r2SCAN+rVV10 run on single W atom adsorbed at a close-packed step of Al(100) (remark: this method missed its lab check on metal adatoms; the adatom is metastable, as it's lower once it enters or rearranges the surface) finished: E_ad at the lower side of the step edge (isolated-atom reference, negative = stable) = -5.176 eV